Computed values

Within r2SCAN+U, Na4CrF6 (P4/mmm) is found to have a largest atomic moment of 2.82 μB, a magnetisation of 0.00 T and a lead of parallel spins over the best other order of -45 meV per magnetic atom.
LiCuMg5NiO8 (Immm) was studied in r2SCAN+U, where its largest atomic moment equals 1.70 μB, its magnetisation equals 0.00 T and its lead of parallel spins over the best other order equals -14 meV per magnetic atom.
tetragonal Cr3Ge (P4/mmm) was studied in DFT (r2SCAN), where its largest atomic moment equals 3.07 μB, its magnetisation equals 0.62 T and its size of the spin polarisation at Fermi level equals 5 %.
rhombohedral SrCrSnAs2 (R-3m) was studied in r2SCAN+rVV10 (remark: the magnetic order is undecided), where its largest atomic moment equals 3.54 μB, its magnetisation equals 0.37 T, its size of the spin polarisation at Fermi level equals 90 % and its lead of parallel spins over the best other order equals 0.0 meV per magnetic atom.
Within hybrid DFT (HSE06), tetragonal Tl2NiF6 (P42/mmc) is found to have a largest atomic moment of 1.76 μB, a magnetisation of 0.00 T and a lead of parallel spins over the best other order of -9 meV per magnetic atom.
rhombohedral BaBiMgOsO6 (R3) was studied in hybrid DFT (HSE06), where its largest atomic moment equals 1.35 μB, its magnetisation equals 0.00 T and its lead of parallel spins over the best other order equals -29 meV per magnetic atom.
orthorhombic CuRuO3 (Imm2) was studied in DFT (r2SCAN), where its largest atomic moment equals 1.01 μB, its magnetisation equals 0.35 T and its size of the spin polarisation at Fermi level equals 100 %.
Within r2SCAN+U+rVV10, orthorhombic (H3O)Fe2O(AsF6)4F (Pmc21) is found to have a largest atomic moment of 3.78 μB, a magnetisation of 0.00 T and a lead of parallel spins over the best other order of -171 meV per magnetic atom.